DFT results

| crystal | space group | case | method | remark | result |
|---|---|---|---|---|---|
| MoS$_{3}$SeW | P3m1, No. 156 | neutral sulfur on the molybdenum site, supercell of 24 atoms | PBE+D3(BJ) | doubtful | net μ$_{spin}$ per cell 0.128 μB; largest local magnetic moment (spin contribution) 0.014 μB |
| Mg2CdZnO4 | P3m1 | neutral Zn vacancy, 32-atom cell | WC | - | net μ$_{spin}$ per cell 1.998 μB; largest local magnetic moment (spin contribution) 0.438 μB |
| C$_{2}$HfSi | R3m, No. 160 | substitutional lanthanum impurity at the hafnium site, site fraction 1/7 | r2SCAN meta-GGA | - | net μ$_{spin}$ per cell 0.999 μB; largest local magnetic moment (spin contribution) 0.390 μB |
| MoS$_{2}$Te$_{2}$W | P3m1, No. 156 | substitutional arsenic impurity at the sulfur site (next to 3 W), 25% As-doped | r2SCAN+rVV10 | doubtful: the moment doesn't fit the electron count, so bands are partly filled on this k-mesh | net μ$_{spin}$ per cell 0.635 μB; largest local magnetic moment (spin contribution) 0.242 μB |
| thortveitite (O$_{7}$Sc$_{2}$Si$_{2}$) | - | substitutional titanium impurity at the scandium site, site fraction 1/6 | DFT (PBE) | doubtful | net μ$_{spin}$ per cell 0.999 μB |
| ordered Ge$_{0.25}$Si$_{0.75}$O$_{2}$ | P2/m, No. 10 | neutral vacant silicon site (site 2 of 2), supercell of 48 atoms | r2SCAN meta-GGA | doubtful: the moment doesn't fit the electron count, so bands are partly filled on this k-mesh | net μ$_{spin}$ per cell 3.88 μB; largest local magnetic moment (spin contribution) 0.374 μB |
| ordered Al$_{0.75}$Ga$_{0.25}$N | P3m1, No. 156 | substitutional silicon impurity at the gallium site (site 1 of 2), 25% Si-doped | HSE06 hybrid DFT | doubtful | net μ$_{spin}$ per cell 0.494 μB; largest local magnetic moment (spin contribution) 0.122 μB |
| AlAuC$_{2}$N$_{4}$ | C2/m, No. 12 | substitutional boron impurity at the carbon site, 16.7% B-doped | HSE03 | doubtful | net μ$_{spin}$ per cell 0.022 μB; largest local magnetic moment (spin contribution) 0.004 μB |